Within r2SCAN, InGa2PAs2 [#8] is found to have a calculated widest gap near the Fermi level of 0.831 eV and a calculated gap between filled and empty levels of 0.831 eV. Within HSE06, V_Cr[0] in Ag2CrO2 [#164] (supercell of 35 atoms) is found to have a density of states within about 0.4 eV of the Fermi level of 0.125 states/eV per atom, a spin polarisation near the Fermi level of 60.06 %, a net spin moment of the cell of 13.41 μB and a largest spin moment on one atom of 2.133 μB. Within SOGGA, Hf4GaC3 [#194] is found to have a density of states within about 0.4 eV of the Fermi level of 0.201 states/eV per atom. Cu7Ge [#71] was studied in HSE06, where its calculated band gap equals 0.00 eV. Ba2AgAuAs2(11-20) surface [#187] (d_slab = 9.1 Å) was studied in LDA, where its electron affinity equals 3.28 eV. SnZnSSe [#156] was studied in LDA, where its volume equals 24.0 Å³/atom. Within r2SCAN+SOC, Sr2P(11-20) surface [#166] (d_slab = 8.8 Å) is found to have a surface energy of 0.61 J/m2. Hf_Y in YScPt [#157] (sublattice concentration 1/9) was studied in optB88-vdW, where its density of states within about 0.4 eV of the Fermi level equals 0.966 states/eV per atom. Within HSE06, TlCO2H(001) surface [#52] (d_slab = 11.7 Å) is found to have a surface energy of 0.19 J/m2. NaCu3ZrSe2S2 [#35] was studied in GW (G0W0@r2SCAN), where its calculated band gap equals 2.05 eV. CsRbInBr5 [#47] was studied in SCAN (remark: doubtful: it includes the strain energy of another functional's geometry), where its energy of mixing from Cs2InBr5 and Rb2InBr5 in the P4/mmm structure equals 0.145 meV/atom. N_i[0] in ScIn6GaN8 [#12] (supercell of 32 atoms) was studied in r2SCAN, where its net spin moment of the cell equals 1 μB and its largest spin moment on one atom equals 0.220 μB. Within BEEF-vdW, Zr4InGeN2 [#187] is found to have a density of states within about 0.4 eV of the Fermi level of 0.456 states/eV per atom. Nb_V in WTiV2O8 [#65] (sublattice concentration 1/4) was studied in r2SCAN+rVV10, where its density of states within about 0.4 eV of the Fermi level equals 0.291 states/eV per atom, its spin polarisation near the Fermi level equals 76.62 %, its net spin moment of the cell equals 7.982 μB and its largest spin moment on one atom equals 1.787 μB. A (010) film of Ti4In (about 8 Å thick ({001} on the underlying tetragonal axes), with Tl for the outermost In) was studied in HSE12, where its density of states within about 0.2 eV of the Fermi level equals 0.256 states/eV per atom, its spin polarisation near the Fermi level equals 2.73 % and its largest spin moment on one atom equals 1.379 μB. Within LDA, the (110) surface of LaScGa2 [Fm-3m] (7.5 Å film) is found to have a density of states within about 0.2 eV of the Fermi level of 1.342 states/eV per atom. The (010) surface of InAl2Sb3 [Cc] (6.7 Å film) was studied in HISS+SOC, where its ionization energy equals 5.33 eV. The (001) surface of CuWO4 [P21/c] (7.9 Å film) was studied in HSE06 (remark: not the ground state), where its mean distance to the nearest neighbour equals 1.824 Å, its distance between the film's outermost nuclei equals 7.064 Å and its shortest distance between two atoms equals 1.749 Å. Within PBEsol, the (10-10) surface of Mg3Y3CuZn2 [P-62m] (12.8 Å film) is found to have a density of states within about 0.2 eV of the Fermi level of 1.071 states/eV per atom. Within AM05, N substituting for O (next to 2 Cd, 2 Mg and 2 Zn) in MgCdZn2O4 [Cmmm] (1 in 16) is found to have a net spin moment of the cell of 1 μB and a largest spin moment on one atom of 0.541 μB. Within r2SCAN+D3(BJ), S substituting for Te (site 2 of 3) in VPt3Se5Te3 [P3m1] (1 in 9) is found to have a substitution energy of -0.22 eV. Within r2SCAN, Zr3Te [#123] is found to have a density of states within about 0.4 eV of the Fermi level of 0.833 states/eV per atom. Sc3CoIn(10-10) surface [#194] (d_slab = 5.9 Å) was studied in PBEsol, where its surface energy equals 1.13 J/m2. Within r2SCAN+rVV10, Ge substituting for Al (12-fold site) in Mn3CoAl4 [P4/mmm] (1 in 16) is found to have a density of states within about 0.4 eV of the Fermi level of 0.454 states/eV per atom, a spin polarisation near the Fermi level of -28.64 %, a net spin moment of the cell of 31.31 μB and a largest spin moment on one atom of 2.848 μB. Within PBEsol, HfTiGe(001) surface [#139] (d_slab = 7.4 Å) is found to have a surface energy of 2.00 J/m2. Within r2SCAN, Zr_V in Ca2VO3 [#12] (sublattice concentration 1/8) is found to have a net spin moment of the cell of 1 μB and a largest spin moment on one atom of 2.323 μB. The (100) surface of Mg2ScSn3 [Cmmm] (4.5 Å film) was studied in r2SCAN (remark: doubtful), where its density of states within about 0.2 eV of the Fermi level equals 0.749 states/eV per atom. Within TM, Pb_Ag in SrAu2Ag2 [#139] (sublattice concentration 1/10) is found to have a density of states within about 0.4 eV of the Fermi level of 0.380 states/eV per atom. Within r2SCAN, V_Pb[0] in MgPb2S3 [#71] (supercell of 30 atoms) is found to have a mean outward shift of the defect site's first shell of neighbours of 0.087 Å and a largest shift of a host atom of 0.328 Å. Within rSCAN, Cs2AgCoI5Cl [#8] (remark: doubtful: it includes the strain energy of another functional's geometry) is found to have an energy of mixing from Cs2AgCoCl6 and Cs2AgCoI6 in the P-3m1 structure of 4.612 meV/atom. Sn substituting for Ni in Ni3N [P6322] (1 in 18) was studied in BEEF-vdW (remark: doubtful: it includes the strain energy of another functional's geometry), where its substitution energy equals 1.41 eV. Within r2SCAN, a thin film exposing the (110) face of Zr2PdAl (roughly 11 Å in thickness, outermost Al sites occupied by Si) is found to have a density of states within about 0.2 eV of the Fermi level of 0.742 states/eV per atom.